Compound, Symmetry, System, Method, Remark, Result
calcium disilicide, R-3m, "hop of a host Si atom into an adjacent Si vacancy, Si(6c) → Si(6c) jump between equivalent sites, d = 3.87 Å, fractional displacement (0, 1, 0), site with nearest neighbor Si at 2.43 Å", LAK + a wind-force scattering model, "the same calculation in r2SCAN missed its lab check; the scattering model may not suit this case; may be far off, as the crystal has few carriers; the jump passes through an intermediate minimum", electron-wind coefficient K = Z*_wind ρ for current along the jump (negative for a push along the electron flow) -161 μΩ·cm
palladium monosilicide, Pnma, "hop of a host Si atom into an adjacent Si vacancy, 3.45 Å hop along (0, -1, 0) in fractional coordinates", PBEsol + a wind-force scattering model, the same calculation in r2SCAN missed its lab check; its sign is often wrong in transition metals; the jump passes through an intermediate minimum, electron-wind coefficient K = Z*_wind ρ for current along the jump (negative for a push along the electron flow) -147 μΩ·cm
Mo, Im-3m, "jump of one solute Hf atom into a neighboring Mo vacancy, 2.73 Å jump with fractional vector 0.5, 0.5, 0.5", r2SCAN + a wind-force scattering model, this method missed its lab check; its sign is often wrong in transition metals, electron-wind coefficient K = Z*_wind ρ for current along the jump (negative for a push along the electron flow) 70 μΩ·cm
ruthenium metal, P63/mmc, "migration of a substitutional Zr impurity atom into a neighboring V_Ru, 2.64 Å hop along (0.33, 0.67, 0.5) in fractional coordinates", RPBE + a wind-force scattering model, the same calculation in r2SCAN missed its lab check; its sign is often wrong in transition metals, electron-wind coefficient K = Z*_wind ρ for current along the jump (negative for a push along the electron flow) 79 μΩ·cm
copper, Fm-3m, "migration of a substitutional Mg impurity atom into a neighboring V_Cu, 2.53 Å hop along (0, 0.5, 0.5) in fractional coordinates", LAK + a wind-force scattering model, the same calculation in r2SCAN missed its lab check; the calculated sign isn't robust, electron-wind coefficient K = Z*_wind ρ for current along the jump (negative for a push along the electron flow) -18 μΩ·cm
Al2Ca, Fd-3m, "jump of one host Ca atom into a neighboring Ca vacancy, 3.46 Å jump with fractional vector 0.25, 0.25, 0.25", PBEsol + a wind-force scattering model, the same calculation in r2SCAN missed its lab check, electron-wind coefficient K = Z*_wind ρ for current along the jump (negative for a push along the electron flow) -52 μΩ·cm
pentamolybdenum trisilicide, I4/mcm, "hop of a host Si atom into an adjacent Si vacancy, atom moving 3.79 Å from the Si(8h) to the Si(4a) position, Δr = (-0.17, -0.33, 0.25) in units of the cell vectors", LAK + a wind-force scattering model, the same calculation in r2SCAN missed its lab check; its sign is often wrong in transition metals, electron-wind coefficient K = Z*_wind ρ for current along the jump (negative for a push along the electron flow) 114 μΩ·cm
iridium, Fm-3m, "hop of a host Ir atom into an adjacent Ir vacancy, 2.72 Å hop along (0, 0.5, 0.5) in fractional coordinates", LAK + a wind-force scattering model, the same calculation in r2SCAN missed its lab check; the calculated sign isn't robust; its sign is often wrong in transition metals, electron-wind coefficient K = Z*_wind ρ for current along the jump (negative for a push along the electron flow) 20 μΩ·cm
TiAl2, Cmmm, "hop of a host Al atom into an adjacent Al vacancy, 2b-to-4j atomic jump on the aluminum sublattice, length 2.88 Å, vector (0, -0.17, 0.5) in units of the cell vectors, axes chosen so that a < b", LAK + a wind-force scattering model, the same calculation in r2SCAN missed its lab check; the scattering model may not suit this case; its sign is often wrong in transition metals, electron-wind coefficient K = Z*_wind ρ for current along the jump (negative for a push along the electron flow) -54 μΩ·cm
tantalum metal, Im-3m, "migration of a substitutional Mo impurity atom into a neighboring V_Ta, 2.86 Å hop along (0.5, 0.5, 0.5) in fractional coordinates", RPBE + a wind-force scattering model, the same calculation in r2SCAN missed its lab check; its sign is often wrong in transition metals, electron-wind coefficient K = Z*_wind ρ for current along the jump (negative for a push along the electron flow) 128 μΩ·cm
ReAl6, Cmcm, "hop of a host Al atom into an adjacent Al vacancy, Al(8g) → equivalent site, jump length 2.74 Å, fractional displacement (-0.36, 0, 0)", RPBE + a wind-force scattering model, the same calculation in r2SCAN missed its lab check; its sign is often wrong in transition metals, electron-wind coefficient K = Z*_wind ρ for current along the jump (negative for a push along the electron flow) 104 μΩ·cm
aluminum, Fm-3m, "migration of a substitutional Zn impurity atom into a neighboring V_Al, 2.83 Å hop along (0, 0.5, 0.5) in fractional coordinates", r2SCAN + a wind-force scattering model, this method missed its lab check, electron-wind coefficient K = Z*_wind ρ for current along the jump (negative for a push along the electron flow) -68 μΩ·cm
rhodium metal, Fm-3m, "migration of a substitutional Si impurity atom into a neighboring V_Rh, 2.69 Å hop along (0, 0.5, 0.5) in fractional coordinates", LAK + a wind-force scattering model, the same calculation in r2SCAN missed its lab check; its sign is often wrong in transition metals, electron-wind coefficient K = Z*_wind ρ for current along the jump (negative for a push along the electron flow) 64 μΩ·cm
AlRe2, I4/mmm, "hop of a host Re atom into an adjacent Re vacancy, 2.62 Å hop along (-0.5, 0.5, -0.16) in fractional coordinates", r2SCAN + a wind-force scattering model, "this method missed its lab check; rough, as the atom's moment jumps along the path; not relaxed in its magnetic state; its sign is often wrong in transition metals", "electron-wind coefficient K = Z*_wind ρ for current along the jump (negative for a push along the electron flow) -267 μΩ·cm; K (= ρ·Z_wind, j ∥ c, negative along the electron flow) 69 μΩ·cm; electron-wind coefficient K, wind effective charge times resistivity, for current perpendicular to c (negative for a force along the electron flow) -447 μΩ·cm"
ZrAl, Cmcm, "jump of one host Al atom into a neighboring Al vacancy, 4.27 Å jump with fractional vector 0, 0, 1", r2SCAN + a wind-force scattering model, "this method missed its lab check; rough, as its electronic state may switch along the path; not relaxed in its magnetic state; another atom leaves its site on the way; the calculated sign isn't robust; its sign is often wrong in transition metals", electron-wind coefficient K = Z*_wind ρ for current along the jump (negative for a push along the electron flow) -43 μΩ·cm
niobium metal, Im-3m, "migration of a substitutional Al impurity atom into a neighboring V_Nb, 2.86 Å hop along (0.5, 0.5, 0.5) in fractional coordinates", LAK + a wind-force scattering model, the same calculation in r2SCAN missed its lab check; its sign is often wrong in transition metals, electron-wind coefficient K = Z*_wind ρ for current along the jump (negative for a push along the electron flow) 63 μΩ·cm